At the r2SCAN level, monoclinic Co₂SbTe₃ in Pm, No. 6 shows an antimony site moment of -0.06 Bohr magnetons.
At the r²SCAN+rVV10 level, Hg2PaCl5 in I4/mmm shows a protactinium site moment of 0.55 Bohr magnetons.